Calculated properties

orthorhombic O5TiW [Cmcm] by r2SCAN => net magnetization 0.00 Bohr magnetons per atom
TcRh2 [P-6m2] by PBEsol => 300 K nanowire resistivity for a square cross section 8 nm on a side 11.1 μΩ cm
trigonal BaP3Th2 [P-3m1] by r2SCAN+rVV10 => spectral width of the transparent region above the lowest plasmon frequency 0.42 eV, energy width of the hyperbolic regime 0.00 eV, chroma √(a*² + b*²) 1, L* value 63, a* value 1, color coordinate b* 0.00
hexagonal Bi2PoS4Ti2 [P-6m2] by r2SCAN+D4 => formation enthalpy -0.95 eV atom⁻¹
tetragonal B2BaS4 [I422] by HSE06 => theoretical energy gap 3.46 eV
La3Se4 [I-43d], temperature: 1200 by PET-MAD => mean linear thermal expansion coefficient from 300 to 1200 K by molecular dynamics with a universal interatomic potential 16.9 ppm/°C, α_max − α_min among the a, b and c axes (300 K to 1200 K, uMLIP-MD) 0.0 ppm/°C
orthorhombic Nb5Pt3 [Pmn21] by r2SCAN => rms electron velocity at the Fermi level 1.90 10⁵ m/s
monoclinic TaAs2 (tantalum diarsenide) [C2/m] by vdW-DF3-opt2 => atomic volume 18.0 Å3/atom
cubic BNbRu3 [Pm-3m] by r2SCAN => formation enthalpy -0.29 eV atom⁻¹
tetragonal Co2Ge2Sc [I4/mmm] by r2SCAN => density 7.02 g cm⁻³, energy relative to competing phases 12 meV atom⁻¹, cohesive energy of the solid 4.70 eV atom⁻¹, density of states at the Fermi energy 0.41 per eV per atom
Ca2GaSi3 [R3m] by PBEsol => bulk resistivity at room temperature 54.6 μΩ cm
tetragonal Cu2KS2 [I4/mmm] by phonons alone in r2SCAN, at 300 K => electron MFP at 300 K from r²SCAN 4.6 nm
ferroelectric lithium metatantalate(01-15) surface by r2SCAN => surface energy per unit area 1.37 J m-2
trigonal InSiTe3 [P-31m] by G0W0@r2SCAN (with r2SCAN's spin-orbit coupling added) => minimum vertical band gap from one-shot GW with spin-orbit coupling 1.32 eV, theoretical minimum direct gap minus fundamental gap from G0W0 with spin-orbit coupling 0.38 eV
HfZr2Sb3 [Cmcm] by r2SCAN => energy width of the hyperbolic regime 0.00 eV, chroma √(a*² + b*²) 3, L* value 75, a* value -1, color coordinate b* 3, minimum plasma frequency over polarization directions 1.91 eV
tetragonal BePdS2 [P-4m2], start: r²SCAN by GW (G0W0@r2SCAN) => theoretical energy gap 1.60 eV